Calculated properties

DFT-r2SCAN predicts that a (112) slab of MnRh2Sb (space group #139) (MnRh2Sb termination above MnRh2Sb) has a moment within spheres of topmost atoms (Mn) of 4.22 μB.
DFT-r2SCAN gives the (021) surface of CuMg5O6 (space group C2/m) (ending in half a plane of O over half a plane of Cu, half a plane of O and Mg) a moment within spheres of topmost atoms (Cu) of 0.55 μB.
DFT-r2SCAN predicts that a (100) slab of Co2Sc3Si3 (space group #63) (Co2Sc3Si3 termination above Co2Sc3Si3) has a moment within spheres of topmost atoms (Co) of 1.34 μB.
DFT-r2SCAN gives the (201) surface of Ba2CuGe2O7 (space group P-421m) (ending in O over O, O, O, Ge, Ge and Ba2O) a moment within spheres of topmost atoms (Cu) of 0.60 μB.
DFT-r2SCAN predicts that a (301) slab of CoPt8 (space group #139) (CoPt8 termination above CoPt8) has a moment within spheres of topmost atoms (Co) of 2.38 μB.
DFT-r2SCAN predicts that a (001) slab of Li4NpO5 (space group #87) (Li4NpO5 termination above Li4NpO5) has a moment within spheres of topmost atoms (Np) of 0.93 μB.
DFT-r2SCAN gives a (11-1) slab of Cr5Se8 (space group #12) (Se termination above Se, Cr, Cr and 2 Se) a moment within spheres of topmost atoms (Cr) of 2.83 μB.
r²SCAN+U gives a (011) slab of B2FeO4 (space group #2) (B termination above 2 O) a moment within spheres of topmost atoms (Fe) of 3.45 μB.
DFT-r2SCAN gives a (113) slab of Fe3Ir8 (space group #12) (Fe3Ir8 termination above Fe3Ir8) a moment within spheres of topmost atoms (Fe) of 3.34 μB.
DFT-r2SCAN predicts that the (11-1) surface of GdNbO4 (space group C2/c) (ending in O over Gd) has a moment within spheres of topmost atoms (Gd) of 6.80 μB.
DFT-r2SCAN predicts that a (20-1) slab of Cr2S4Ti (space group #12) (S termination above Cr) has a moment within spheres of topmost atoms (Cr) of 3.10 μB and a moment within spheres of topmost atoms (Ti) of 0.94 μB.
r²SCAN+rVV10 predicts that a (103) slab of copper(II) iodate (Cu(IO3)2) (space group #11) (I termination above IO3 (out of Cu2I2O6), 2 O, I, O (out of 3 O), Cu2IO3 (out of Cu2I2O6), 2 O, O and I) has a moment within spheres of topmost atoms (Cu) of 0.66 μB.